compound; space group; system; method; remark; midgap formation energy [eV]
CsAsSe2; Pbca; Cs vacancy, in the growth that favours it most; r2SCAN+rVV10 with HSE06 band edges; further charges may be stable; 0.39
MgPd2PtO6; Cmmm, no. 65; N_O center, site 8p at 0.21 0.37 0, in equilibrium with the phases into which the crystal would decompose; r2SCAN with HSE06 band edges; -; 3.13